compound, space group, case, functional, remark, result
ZrNbNiSi3, No. 38, -, r²SCAN, -, crystallographic density D_x 5.818 g cm⁻³; mean NN distance 2.527 Å; lattice constant a 3.647 Å; lattice constant b 3.730 Å; lattice parameter c 13.72 Å; mean distance d_avg of the 10 nearest atoms from the Nb site 2.655 Å
Sc2GeS4, No. 12, -, PET-MAD-S 1.6 (machine-learned potential), -, G_VRH 34.75 GPa; Young's modulus (Voigt–Reuss–Hill average) 86.51 GPa; VRH Poisson's ratio 0.245; aggregate compressional wave velocity V_P 5.668 km/s; transverse wave speed c_T in a polycrystalline solid 3.295 km/s; Debye temperature Θ_D from the average sound velocity 391.1 K
SiSSe, No. 46, +1% (010) biaxial strain, rVV10, doubtful: it relaxed to a cell whose proportions differ from the given one's by over 8%, E_strained − E_unstrained 0.825 meV atom⁻¹; mean in-plane stress σ_∥ (positive = tensile) 0.500 GPa
PtAlO2, No. 166, -, BEEF-vdW, -, minimum optical phonon frequency ω_min at the Γ point (imaginary modes negative) 168.8 1/cm
Cu2SiS3, Imm2, -, DFT-LDA, -, volume 16.7 A^3/atom
Ti8NbVCo2, No. 139, -, GGA-PBEsol, -, "near-Fermi-level density of states (DOS, window half-width ≈ 0.4 eV) 1.550 states/eV per atom; highest zone-center phonon frequency of the computed cell 289.7 1/cm; energy relative to the composition-weighted average of Ti4NbCo and Ti4VCo in their P4/mmm forms 15.14 meV atom⁻¹"
ZnPt5P, No. 123, -, PET-OMat-S (machine-learned potential), without LO-TO splitting, highest optical phonon frequency at Γ 322 1/cm
In2Ga3As2Sb3, No. 160, -, PET-OMAD-S (machine-learned potential), -, elastic stiffness constant C44 21.81 GPa; VRH Poisson's ratio 0.285; empirical Vickers hardness estimate 3.660 GPa; aggregate compressional wave velocity V_P 3.806 km/s; transverse wave speed c_T in a polycrystalline solid 2.087 km/s; Debye temperature Θ_D from the average sound velocity 226.9 K